{"compound": "ZrCu", "space_group": "Pm-3m, cubic", "method": "DFT (r2SCAN)", "energy of formation [eV/atom]": -0.1}
{"compound": "BaAl2O4", "space_group": "P-31m", "system": "(0001) surface", "method": "DFT (r2SCAN)", "ionization energy [eV]": 3.8}